Simulation summary

ScMgSe₂ (#166)
functional: DFT (PBEsol)
lowest optical phonon at the zone centre (negative if imaginary): 134.3 cm⁻¹
resistivity from phonons at 300 K (in the basal plane): 36.73 μΩ cm
resistivity from phonons at 300 K (along c): 50.78 μΩ cm
electron-phonon coupling constant λ: 0.361
electrons' mean free path at 300 K: 4.470 nm

CuPd₂Nb (#123)
functional: DFT (PBEsol)
lowest optical phonon at the zone centre (negative if imaginary): 112.2 cm⁻¹

Ta₂Ti₂N₃ (#139)
functional: PET-OMat-S (machine-learned potential)
lowest optical phonon at the zone centre (negative if imaginary): 125.1 cm⁻¹

Ir₂Zr₂La (#139), at 1 GPa
functional: DFT (PBEsol)
lowest optical phonon at the zone centre (negative if imaginary): 77.08 cm⁻¹